a shorted capacitor of wurtzite Al0.67Sc0.33N (0001) between Re(0001) electrodes, 8 cation planes thick, ordered alloy with zigzag chains of the rarer cation, hcp Re strained to fit the film, abrupt single-domain model
functional: r2SCAN+rVV10
remark: not checked against measurements
lower principal strain of the electrode to fit the film (positive if tensile): 2.3 %
higher principal strain of the electrode to fit the film (positive if tensile): 2.8 %

tetragonal P4mm PbTiO3(001) ferroelectric capacitor with Pt(001) electrodes under short-circuit boundary conditions, 17 cation planes thick, ending in PbO, at -1% biaxial strain, fcc Pt strained to fit the film, abrupt single-domain model
functional: r2SCAN+rVV10
remark: not checked against measurements
lower principal strain of the electrode to fit the film (positive if tensile): -2.4 %
higher principal strain of the electrode to fit the film (positive if tensile): -2.4 %

RhAl(001)/KNbO3(001)/RhAl(001) capacitor (P4mm film, Rh-terminated electrodes) under short-circuit boundary conditions, 17 cation planes thick, ending in KO, CsCl-type RhAl strained to fit the film, abrupt single-domain model
functional: r2SCAN+rVV10
remark: not checked against measurements
lower principal strain of the electrode to fit the film (positive if tensile): -5.6 %
higher principal strain of the electrode to fit the film (positive if tensile): -5.6 %

a shorted capacitor of polar (Pca21) ZrO2 (111) between N-ended VN(111) electrodes, 6 cation planes thick, rock-salt VN strained to fit the film, abrupt single-domain model, polarization counted from cubic fluorite
functional: r2SCAN+rVV10
remark: not checked against measurements
lower principal strain of the electrode to fit the film (positive if tensile): -6.5 %
higher principal strain of the electrode to fit the film (positive if tensile): -4.0 %

shorted MIM capacitor with a wurtzite AlN(0001) dielectric and Au(111) electrodes, 8 cation planes thick, fcc Au strained to fit the film, abrupt single-domain model
functional: r2SCAN+rVV10
remark: not checked against measurements
lower principal strain of the electrode to fit the film (positive if tensile): 6.6 %
higher principal strain of the electrode to fit the film (positive if tensile): 6.6 %

wurtzite Zn0.67Mg0.33O(0001) film sandwiched between N-terminated NbN(111) electrodes under short-circuit conditions, 8 cation planes thick, ordered alloy with zigzag chains of the rarer cation, rock-salt NbN strained to fit the film, abrupt single-domain model
functional: r2SCAN+rVV10
remark: not checked against measurements
lower principal strain of the electrode to fit the film (positive if tensile): 4.0 %
higher principal strain of the electrode to fit the film (positive if tensile): 4.0 %

short-circuited Al(111)/Pca2_1-ZrO2(001)/Al(111) heterostructure, 8 cation planes thick, fcc Al strained to fit the film, abrupt single-domain model, polarization counted from cubic fluorite
functional: r2SCAN+rVV10
remark: not checked against measurements
lower principal strain of the electrode to fit the film (positive if tensile): -6.5 %
higher principal strain of the electrode to fit the film (positive if tensile): 3.7 %

short-circuited TiN(111)/HfO2(001)/TiN(111) capacitor with a polar Pca2_1 film and Ti-terminated electrodes, 8 cation planes thick, rock-salt TiN strained to fit the film, abrupt single-domain model, polarization counted from cubic fluorite
functional: r2SCAN+rVV10
remark: not checked against measurements
lower principal strain of the electrode to fit the film (positive if tensile): 0.7 %
higher principal strain of the electrode to fit the film (positive if tensile): 1.0 %

a shorted capacitor of tetragonal (P4mm) PbZr0.5Ti0.5O3 (001) between Cu(001) electrodes, 17 cation planes thick, ending in PbO, ordered alloy, fcc Cu strained to fit the film, single domain
functional: r2SCAN+rVV10
remark: not checked against measurements
lower principal strain of the electrode to fit the film (positive if tensile): 0.0 %
higher principal strain of the electrode to fit the film (positive if tensile): 0.0 %

wurtzite-structured GaN(0001) thin film with rhenium (0001) top and bottom electrodes shorted together, 8 cation planes thick, hcp Re strained to fit the film, abrupt single-domain model
functional: r2SCAN+rVV10
remark: not checked against measurements
lower principal strain of the electrode to fit the film (positive if tensile): 0.0 %
higher principal strain of the electrode to fit the film (positive if tensile): 0.0 %

a shorted capacitor of wurtzite Al0.67Sc0.33N (0001) between SrO-ended SrIrO3(001) electrodes, 8 cation planes thick, ordered alloy with zigzag chains of the rarer cation, cubic perovskite SrIrO3 strained to fit the film, single domain
functional: r2SCAN+rVV10
remark: not checked against measurements
lower principal strain of the electrode to fit the film (positive if tensile): 0.6 %
higher principal strain of the electrode to fit the film (positive if tensile): 5.1 %

tetragonal P4mm BaTiO3(001) ferroelectric capacitor with Rh(001) electrodes under short-circuit boundary conditions, 17 cation planes thick, ending in BaO, fcc Rh strained to fit the film, abrupt single-domain model
functional: r2SCAN+rVV10
remark: not checked against measurements
lower principal strain of the electrode to fit the film (positive if tensile): 4.5 %
higher principal strain of the electrode to fit the film (positive if tensile): 4.5 %